crystal & space group & case & method & remark & result \\
\hline
clean Ge(100)-p(2×2) buckled-dimer surface after addition of 1.6 HF per nm² & - & recoil ejection of F from the surface, 1.28 nm² slab at 0 K, outermost F launched along the outward normal, 1 bond to substrate Ge & r2SCAN molecular dynamics & this method missed its lab check on differences between elements' cohesive energies; from the kinematics of one elastic head-on hit from behind, so not a sputtering threshold & binary-collision lower limit on the He ion energy needed for the threshold recoil 8.89 eV; binary-collision lower limit on the Ne ion energy needed for the threshold recoil 5.12 eV; binary-collision lower limit on the Ar ion energy needed for the threshold recoil 5.85 eV; binary-collision lower limit on the Kr ion energy needed for the threshold recoil 8.48 eV; binary-collision lower limit on the Xe ion energy needed for the threshold recoil 11.6 eV; electron beam energy at the knock-on threshold 42.5 keV \\
pristine AlN(10$\bar{1}$0) & - & Ti atom (in Cl3Ti; bonded to 3 Cl, and to 2 N of the surface) of the adsorbed product of the step TiCl4 → TiCl3* + Cl*, adsorbed at a surface density of 1.08 × 10¹⁴ per cm² & PBEsol ΔSCF on r2SCAN+rVV10 geometries & not checked against measurements; the product may have lower forms; less sure, as electrons probably drifted into a level that the hole pulls down; less sure for a transition metal in a compound & Ti 2p3/2 binding energy shift relative to Ti bonded to 4 Cl in gas-phase TiCl$_{4}$ -3.18 eV \\
a-In–Ga–Zn–O with cation ratio In:Ga:Zn = 2:3:1 & - & O atom (bonded to 1 In and 2 Ga; 3.25 Å from the defect) at an O vacancy holding one H (charge -1; as H on metal; the missing O was bonded to 2 In and 2 Ga; nearest metals Ga at 1.8 Å, In at 2.4 Å, Ga at 2.5 Å, In at 3.1 Å and In at 3.3 Å) & r2SCAN & such values missed their lab check; a learned potential made the glass; it may ionize in a larger cell; metals trap two of the electrons, and in HSE06 such forms are almost never as stable as charge +1 & C_Q (e²qQ/h) of ¹⁷O 5.74 MHz; asymmetry parameter η of the electric field gradient tensor 0.38 \\
gaseous CuCp(OH) & - & name: (cyclopentadienyl)(hydroxo)copper & binary-encounter-Bethe (BEB) theory on G0W0 levels//ωB97X-D3(BJ) & not checked against measurements & σ$_{ion}$ (total, electron impact, 10 eV) 0.273 Å²; σ$_{ion}$ (total, electron impact, 12 eV) 0.938 Å²; σ$_{ion}$ (total, electron impact, 15 eV) 2.41 Å²; σ$_{ion}$ (total, electron impact, 20 eV) 5.48 Å²; σ$_{ion}$ (total, electron impact, 30 eV) 10.3 Å²; σ$_{ion}$ (total, electron impact, 50 eV) 14.9 Å² \\
H-covered Si(111) & - & reaction GeCl4(g) + H* → GeCl3* + HCl(g) (exchange with a surface group; the two bonds swap partners) at a surface Si atom, 1.15 nm² surface cell & transition-state theory on r2SCAN+rVV10 & not checked against measurements & log10(rate/s⁻¹) per free site from the gas at 1 Torr, 400 °C -12.1; log10(rate/s⁻¹) per free site from the gas at 1 Torr, 600 °C -8.6; log10(rate/s⁻¹) per free site from the gas at 1 Torr, 800 °C -6.4; log10(rate/s⁻¹) per free site from the gas at 1 Torr, 1000 °C -4.9; log10 of the surface reaction rate constant in s⁻¹, starting from the adsorbed state, at 400 °C -2.8; log10 of the surface reaction rate constant in s⁻¹, starting from the adsorbed state, at 600 °C 0.9 \\
4H-CSi & P6$_{3}$mc & complex formed by interstitial H and a Sc-for-Si substitution, 4H polytype, charge 0, on the Si site with 4 C at 1.88 to 1.89 Å, atom: C with 1 H at 1.08 Å, 3 Si at 1.90 to 1.91 Å and 1 Sc at 2.16 Å, 1.1 Å from the defect & r2SCAN & - & ground-state partial charge on carbon from Bader analysis -2.19 e; change in C Bader charge relative to the perfect crystal 0.54 e \\
bulk AlSb (F-43m) in which 1.56% of the antimony sites are occupied by tellurium (impurity density 2.7×10²⁰ cm⁻³) & - & periodically arranged neutral impurities, cell dimensions from r2SCAN+rVV10 for the undoped crystal, no spin-orbit interaction & LAK on r2SCAN geometries & not checked against measurements & L-valley energy relative to the conduction band minimum in the undoped host 0.216 eV; doping-induced change in the conduction valley offset E$_{L}$ − E$_{c}$ -0.003 eV; energy separation of the Γ valley from the lowest conduction band minimum in the undoped crystal 0.706 eV; shift of the Γ-point conduction band valley relative to E$_{C}$ after doping 0.004 eV \\
HfO2 on Si(001) & - & Si vacancy (charge 0; 4.6 Å into the Si from the interface; nearest its centre are Si at 0.6 Å, Si at 2.0 Å and Si at 2.3 Å) in a stack & PBEsol on HSE06 geometries & atoms' shifts narrowly missed their lab check; one small model of the interface; atoms move off their sites; the defect has rebonded away from its first site & defect-induced initial-state Si 2p core-level shift for one atom 0.6 Å from the defect center 0.75 eV; defect-induced initial-state Si 2p core-level shift for one atom 2.0 Å from the defect center 0.26 eV; defect-induced initial-state Si 2p core-level shift for one atom 2.3 Å from the defect center -0.14 eV; defect-induced initial-state Si 2p core-level shift for one atom 2.4 Å from the defect center -0.08 eV; defect-induced initial-state Si 2p core-level shift for one atom 3.2 Å from the defect center 0.55 eV; initial-state Si 2p BE shift due to the defect for the atom with the lower of 2 distinct values 3.5 Å from its center 0.18 eV \\
Si-O bond breaking by H$_{3}$PO$_{4}$(aq) in SiO$_{2}$ modeled as a Si(OSiH$_{3}$)$_{2}$(OCH$_{3}$)-OSiH$_{3}$ cluster & - & microsolvated by 3 extra waters, 1 mol/L etchant, associative route & PBE0-D3(BJ)/SMD//B3LYP-D4 & this method missed its lab check; in ωB97M-V/SMD it lies below a neighboring minimum, so is no barrier from that side & Gibbs free energy of TS3 (Si-O bond cleavage) relative to the separated reactants at 25 °C 75.5 kJ/mol \\
Sn/TiN(111) (Ti-terminated, clean), single adatom & - & - & transition-state theory on rev-vdW-DF2 & the same calculation in r2SCAN+rVV10 missed its lab check on barriers; the program warned about an electronic state; only a scale, as the barrier is under 3 kT & per-path rate constant for hopping in the lowest-barrier direction at 250 °C 1e+11 s⁻¹; per-path rate constant for hopping in the lowest-barrier direction at 400 °C 1.9e+11 s⁻¹ \\
ordered Hf$_{0.5}$Zr$_{0.5}$O$_{2}$ & Pc & Zn-for-Hf substitution, polar orthorhombic phase, Hf and Zr in alternate (001) planes, charge -1, spin 1/2, about C1 symmetry, nucleus: Hf with 7 O at 2.02 to 2.26 Å, 2.26 Å from the atom with the most spin & r2SCAN on HSE06 geometries & this charge is never the stable one; the isotropic part lacks core polarization & A$_{iso}$(¹⁷⁷Hf) -15.0 MHz; ¹⁷⁷Hf dipolar HFC A$_{dip}$ (A∥ = A$_{iso}$ + 2A_dip) -0.49 MHz \\
MoO$_{2}$Br$_{2}$ adsorbed on H-precovered (14.8 nm⁻²) Si-terminated Mo$_{3}$Si(110) & - & surface cell area 1.35 nm² & rev-vdW-DF2 & the layer rearranges into a higher form than its reference, and a lower one may exist & Bader net charge Q$_{ads}$ -2.65 e; work function shift upon adsorption -0.16 eV; highest harmonic wavenumber of the adsorbate 695 cm^-1 \\